Calculated properties

When an O atom (bonded to 2 Ga and 1 Zn; 2.63 Å from the defect) at an O vacancy holding one H (charge -1; as H on metal; the missing O was bonded to 2 Ga and 1 Zn; nearest metals Ga at 1.4 Å, Ga at 2.0 Å, Zn at 2.0 Å, Ga at 3.3 Å and Ga at 3.5 Å) in amorphous Ga-Zn-O with Ga:Zn = 1:1 is calculated with DFT (r2SCAN) (remark: not checked against measurements; a learned potential made the glass; metals trap two of the electrons; includes a lasting rearrangement of the glass; without the cell's charged background, about 0.2 eV higher per unit of positive charge; with the core hole its sign may differ), the O 1s XPS binding energy shift (initial-state approximation) referenced to the mean of all O sites in the defect-free film is 0.04 eV and the defect-induced initial-state shift in the O 1s binding energy of the same atom is 0.25 eV.
When an O atom (bonded to 3 Ga; to 2 Ga and 1 Zn without the defect; 3.57 Å from the defect) at an O vacancy holding one H (charge +1; as H on metal; the missing O was bonded to 2 Ga and 1 Zn; nearest metals Ga at 1.7 Å, Zn at 3.0 Å, Ga at 3.0 Å, Ga at 3.2 Å and Ga at 3.5 Å) in amorphous Ga-Zn oxide (Ga:Zn = 2:1) is calculated with DFT (r2SCAN) (remark: not checked against measurements; a learned potential made the glass; includes a lasting rearrangement of the glass; without the cell's charged background, about 0.2 eV higher per unit of positive charge; with the core hole its sign may differ), the O 1s XPS binding energy shift (initial-state approximation) referenced to the mean of all O sites in the defect-free film is -0.04 eV and the defect-induced initial-state shift in the O 1s binding energy of the same atom is 0.27 eV.
When an O atom (bonded to 3 Ga; 2.33 Å from the defect) at an O vacancy with one H 2.8 Å away (charge -1; as H on metal; the missing O was bonded to 3 Ga; the metals nearest to the vacant site are Ga at 1.5 Å, Ga at 1.6 Å, Ga at 2.3 Å, Ga at 2.9 Å and Ga at 3.1 Å) in amorphous Ga-Zn oxide (Ga:Zn = 5:1) is calculated with DFT (r2SCAN) (remark: not checked against measurements; a learned potential made the glass; metals trap two of the electrons; without the cell's charged background, about 0.2 eV higher per unit of positive charge; with the core hole its sign may differ), the O 1s XPS binding energy shift (initial-state approximation) referenced to the mean of all O sites in the defect-free film is 0.39 eV and the defect-induced initial-state shift in the O 1s binding energy of the same atom is -0.32 eV.
We ran DFT (r2SCAN) on an O atom (bonded to 2 Ga and 1 Zn; 3.22 Å from the defect) at interstitial H (charge +1; as a hydroxyl; nearest metals Zn at 2.4 Å, Ga at 2.5 Å, Ga at 2.5 Å, In at 2.7 Å and In at 2.8 Å) in amorphous In-Ga-Zn oxide (In:Ga:Zn = 1:4:1) (remark: not checked against measurements; a learned potential made the glass; without the cell's charged background, about 0.2 eV higher per unit of positive charge; with the core hole its sign may differ) and found that its O 1s XPS binding energy shift (initial-state approximation) referenced to the mean of all O sites in the defect-free film is -0.23 eV and its defect-induced initial-state shift in the O 1s binding energy of the same atom is 0.15 eV.
We ran DFT (r2SCAN) on an O atom (bonded to 4 Zn; 2.39 Å from the defect) at an O vacancy holding two H (charge 0; as two H on metals; the missing O was bonded to 1 Ga and 3 Zn; nearest metals Ga at 1.6 Å, Zn at 2.1 Å, Zn at 2.2 Å, Zn at 3.0 Å and Zn at 3.5 Å) in amorphous Ga-Zn-O with Ga:Zn = 1:5 (remark: not checked against measurements; a learned potential made the glass; includes a lasting rearrangement of the glass; with the core hole its sign may differ) and found that its O 1s XPS binding energy shift (initial-state approximation) referenced to the mean of all O sites in the defect-free film is -0.28 eV and its defect-induced initial-state shift in the O 1s binding energy of the same atom is 0.07 eV.
When an O atom (bonded to 1 Ga and 3 Zn; 3.06 Å from the defect) at an O vacancy holding one H (charge -1; as H on metal; the missing O was bonded to 4 Zn; nearest metals Zn at 1.8 Å, Zn at 1.8 Å, Zn at 2.0 Å, Zn at 2.2 Å and Ga at 3.1 Å) in amorphous Ga-Zn oxide (Ga:Zn = 1:2) is calculated with DFT (r2SCAN) (remark: not checked against measurements; a learned potential made the glass; it may ionize in a larger cell; metals trap two of the electrons, and in HSE06 such forms are almost never as stable as charge +1; without the cell's charged background, about 0.2 eV higher per unit of positive charge; with the core hole its sign may differ), the O 1s XPS binding energy shift (initial-state approximation) referenced to the mean of all O sites in the defect-free film is -0.11 eV and the defect-induced initial-state shift in the O 1s binding energy of the same atom is -0.12 eV.
We ran DFT (r2SCAN) on an O atom (bonded to 2 Ga and 1 Zn; 3.41 Å from the defect) at an O vacancy (charge +2; the missing O was bonded to 1 Ga and 2 Zn; nearest metals Zn at 2.1 Å, Ga at 2.1 Å, Zn at 2.9 Å, In at 2.9 Å and Ga at 3.1 Å) in amorphous InGaZnO$_4$ generated with a cooling rate of 3 K/ps (remark: not checked against measurements; a learned potential made the glass; includes a lasting rearrangement of the glass; without the cell's charged background, about 0.2 eV higher per unit of positive charge; with the core hole its sign may differ) and found that its O 1s XPS binding energy shift (initial-state approximation) referenced to the mean of all O sites in the defect-free film is -0.01 eV and its defect-induced initial-state shift in the O 1s binding energy of the same atom is -0.11 eV.
We ran DFT (r2SCAN) on an O atom (bonded to 1 In and 3 Zn; 3.64 Å from the defect) at interstitial H (charge -1; as H on metal; nearest metals Zn at 1.8 Å, In at 2.0 Å, In at 2.1 Å, Zn at 2.9 Å and Zn at 2.9 Å) in amorphous In-Zn-O with In:Zn = 1:2 (remark: not checked against measurements; a learned potential made the glass; usually not the lowest form at this charge; includes a lasting rearrangement of the glass; without the cell's charged background, about 0.2 eV higher per unit of positive charge; with the core hole its sign may differ) and found that its O 1s XPS binding energy shift (initial-state approximation) referenced to the mean of all O sites in the defect-free film is 0.05 eV and its defect-induced initial-state shift in the O 1s binding energy of the same atom is -0.25 eV.
We ran DFT (r2SCAN) on an O atom (bonded to 4 In; 2.48 Å from the defect) at an O vacancy (charge +2; the missing O was bonded to 4 In; nearest metals In at 2.2 Å, In at 2.4 Å, In at 2.5 Å, In at 2.5 Å and In at 3.0 Å) in amorphous In-Ga-Zn oxide (In:Ga:Zn = 3:2:1) (remark: not checked against measurements; a learned potential made the glass; without the cell's charged background, about 0.2 eV higher per unit of positive charge; with the core hole its sign may differ) and found that its O 1s XPS binding energy shift (initial-state approximation) referenced to the mean of all O sites in the defect-free film is 0.86 eV and its defect-induced initial-state shift in the O 1s binding energy of the same atom is 0.58 eV.
When an O atom (bonded to 3 In; 3.62 Å from the defect) at interstitial H (charge -1; as a hydroxyl; nearest metals In at 2.6 Å, Ga at 2.8 Å, In at 2.9 Å, Ga at 3.0 Å and In at 3.1 Å) in amorphous indium gallium zinc oxide with an atomic ratio of In:Ga:Zn = 2:3:1 is calculated with DFT (r2SCAN) (remark: not checked against measurements; a learned potential made the glass; metals trap two of the electrons, and in HSE06 such forms are almost never as stable as charge +1; includes a lasting rearrangement of the glass; without the cell's charged background, about 0.2 eV higher per unit of positive charge; with the core hole its sign may differ), the O 1s XPS binding energy shift (initial-state approximation) referenced to the mean of all O sites in the defect-free film is -0.42 eV and the defect-induced initial-state shift in the O 1s binding energy of the same atom is 0.02 eV.
When an O atom (bonded to 2 Ga and 1 Zn; to 1 Ga and 2 Zn without the defect; 2.66 Å from the defect) at an O vacancy with one H 4.3 Å away (charge -1; as H on metal; the missing O was bonded to 2 In and 2 Zn; the metals nearest to the vacant site are In at 1.7 Å, Zn at 1.9 Å, Zn at 2.0 Å, Zn at 2.6 Å and Zn at 3.3 Å) in amorphous indium gallium zinc oxide with an atomic ratio of In:Ga:Zn = 1:1:2 is calculated with DFT (r2SCAN) (remark: not checked against measurements; a learned potential made the glass; it may ionize in a larger cell; metals trap two of the electrons, and in HSE06 such forms are almost never as stable as charge +1; includes a lasting rearrangement of the glass; without the cell's charged background, about 0.2 eV higher per unit of positive charge; with the core hole its sign may differ), the O 1s XPS binding energy shift (initial-state approximation) referenced to the mean of all O sites in the defect-free film is -0.45 eV and the defect-induced initial-state shift in the O 1s binding energy of the same atom is 0.13 eV.
We ran DFT (r2SCAN) on an O atom (bonded to 2 In, 1 Ga and 1 Zn; 2.90 Å from the defect) at an O vacancy (charge 0; the missing O was bonded to 1 In and 2 Zn; nearest metals Zn at 1.6 Å, In at 1.6 Å, Zn at 1.9 Å, Ga at 3.4 Å and Ga at 3.6 Å) in amorphous In-Ga-Zn oxide (In:Ga:Zn = 1:2:1) (remark: not checked against measurements; a learned potential made the glass; with the core hole its sign may differ) and found that its O 1s XPS binding energy shift (initial-state approximation) referenced to the mean of all O sites in the defect-free film is 0.03 eV and its defect-induced initial-state shift in the O 1s binding energy of the same atom is 0.01 eV.